Calculated properties

low-density amorphous InGaZnO4 (5.24 g/cm³), O atom (bonded to 1 In and 2 Ga; 2.88 Å from the defect) at an O vacancy holding one H (charge +1; as H on metal; the missing O was bonded to 1 In, 1 Ga and 1 Zn; nearest metals In at 2.1 Å, Zn at 2.4 Å, Ga at 3.3 Å, In at 3.5 Å and Zn at 3.7 Å) | LAK on r2SCAN geometries (remark: such values missed their lab check; a learned potential made the glass; includes a lasting rearrangement of the glass) | C_Q (e²qQ/h) of ¹⁷O: 4.81 MHz